4H-silicon carbide, complex formed by a C vacancy defect and a vanadium atom occupying a Si lattice site, polytype: 4H, defect charge: +2, total spin: 1/2, C site: hexagonal, Si site: quasi-cubic, approx. defect point group: Cs by r²SCAN on HSE06 geometries -> sum of C atomic spin populations -0.04 electrons, sum of Si atomic spin populations 0.07 electrons, sum of V atomic spin populations 0.97 electrons
C in Fd-3m, Cd on C's site, charge 0, spin 1, about C3v symmetry by HSE06 -> sum of C atomic spin populations 1.78 electrons, sum of Cd atomic spin populations 0.22 electrons